Computed values

K7SrLu2B15O30 (R32)
functional: HSE06
theoretical E_gap: 6.20 eV

RbSrHgCl5 (C2/c)
functional: r2SCAN+rVV10
theoretical E_gap: 3.50 eV

C36H36N2Si2 (P-1)
functional: r2SCAN+rVV10
theoretical E_gap: 1.64 eV

HfO2 (P42/nmc)
functional: GW (G0W0 from r2SCAN)
theoretical E_gap: 6.80 eV
measured: HfO2 (phase not stated): band gap = 5.78 eV

tetragonal RbLiSnSb₂ (No. 119)
functional: HSE06
theoretical E_gap: 0.12 eV

tetragonal AgBiF₄ (No. 109)
functional: HSE06
theoretical E_gap: 4.78 eV

tetragonal magnesium sulfide (No. 136)
functional: HSE06
theoretical E_gap: 4.49 eV

trigonal Rb₃AgHg₂Cl₈ (No. 164)
functional: HSE06
theoretical E_gap: 2.64 eV

monoclinic FeAu₂F₈ (No. 14)
functional: r2SCAN+U
theoretical E_gap: 0.00 eV

orthorhombic Y₂Si(PO₄)₂(P₂O₇) (No. 18)
functional: HSE06
theoretical E_gap: 7.56 eV

Sc6VO12 (R-3)
functional: HSE06
theoretical E_gap: 0.00 eV

orthorhombic Pu(HF₂)F₂ (No. 63)
functional: HSE06
theoretical E_gap: 3.54 eV

tetragonal CsRb₂Ca₂Br₇ (No. 139)
functional: HSE06
theoretical E_gap: 5.47 eV

rock-salt PbTe (Fm-3m)
functional: GW (G0W0 from r2SCAN)
theoretical E_gap: 1.24 eV
measured: band gap = 0.31 eV (direct)

tetragonal Ta₂Ir₂AlSb (No. 122)
functional: HSE06
theoretical E_gap: 1.24 eV

tetragonal Ba₂Zn₃GaGe₄ (No. 115)
functional: r2SCAN
theoretical E_gap: 0.00 eV